Computed values

Mn substituting for Al at the Σ9 (221)[1-10] symmetric tilt grain boundary in CsCl-type RuAl, 1.25 solute atoms per nm²
functional: LDA + Landauer transport
remark: the same calculation in r2SCAN missed its lab check on pure metals' clean boundaries; the solute hardly binds there; the solute's site lies off the boundary plane; what a magnetic solute adds depends strongly on the functional; may not be converged
specific resistance of the spin-up channel: 1.90 fΩ m²
specific resistance for spin-down electrons: 1.76 fΩ m²

α-cristobalite SiO$_2$(101) surface with 2.4 OSi(CH3)3 and 2.4 OH groups per nm², C atom (in a molecule with no bond to the surface; bonded to 3 H and N; one of 4 alike) of intact adsorbed Zr(NEtMe)4, coverage 0.61 per nm²
functional: HSE06 ΔSCF on r2SCAN+rVV10 geometries
remark: not checked against measurements; one of several forms of this termination
shift in C 1s binding energy from C bonded to 3 H and N in gas-phase Zr(NEtMe)4 (mean over 4 atoms): -0.78 eV

non-crystalline In-Ga oxide of metal composition In:Ga = 2:1, In atom (bonded to 6 O; 3.74 Å from the defect) at an O vacancy (charge +2; the missing O was bonded to 1 In and 2 Ga; nearest metals Ga at 2.6 Å, In at 2.7 Å, In at 2.9 Å, Ga at 2.9 Å and Ga at 3.5 Å)
functional: LAK on r2SCAN geometries
remark: such values missed their lab check, which had only other elements; a learned potential made the glass; includes a lasting rearrangement of the glass
¹¹⁵In NQCC (C_Q): 155 MHz

gas-phase protolysis Ni(EtCp)2 + CH3OH → Ni(CH3O)(EtCp) + EtCpH, EtCpH: 1-ethylcyclopentadiene
functional: ωB97M-V//ωB97X-D3(BJ)
remark: this method missed its lab check on transition metals' reaction enthalpies
ΔH$_{rxn}$ at 298 K: 96.5 kJ/mol
ΔG$_{rxn}$ (100 °C, 1 bar): 83.0 kJ/mol
ΔG$_{rxn}$ (200 °C, 1 bar): 79.8 kJ/mol
ΔG$_{rxn}$ (300 °C, 1 bar): 76.7 kJ/mol
ΔG$_{rxn}$ (400 °C, 1 bar): 73.7 kJ/mol

orthorhombic (Pca2_1) HfO$_2$(001) ferroelectric capacitor with Mo(110) electrodes at zero bias, 8 cation planes thick, bcc Mo strained to fit the film, abrupt single-domain model, polarization counted from cubic fluorite, with 1/2 O added and 1/2 H added for each outermost cation at its top interface, polarized toward the top interface
functional: RPBE on r2SCAN+rVV10 geometries
remark: not checked against measurements; includes any change in the interface's reconstruction
energy change from the stoichiometric interface relative to O$_2$ and H$_2$ at 0 K, uncorrected: -3.48 eV per OH added

[Pb(HO$_2$)$_3$]⁻(aq), trigonal pyramidal, singlet, ligand bound by 3 O, protonated at O ×3; ligand, in any protonation state: peroxide
functional: ωB97M-V/SMD//B3LYP-D4 with 12 explicit outer waters
combined IAO charge of all outer-sphere H2O molecules: -0.48 e

CHOH on Ru(0001) at an initial Cp coverage of 1.3 nm⁻², 1.59 nm² cell
functional: rev-vdW-DF2
remark: this method missed its lab check on clean surfaces; an adsorbed state may be short-lived
formation energy relative to CH$_4$(g), H$_2$O(g) and H$_2$(g): 1.16 eV

amorphous ZrSiO$_4$ with one added Ni atom, mean over cells' lowest sites
functional: DFT-r2SCAN
remark: not checked against measurements; a learned potential made the glass; charge or spin leaves the guest in some cells; an electronic state is unsure; inside a band
transition level ε(2+/3+) measured from the VBM: -0.04 eV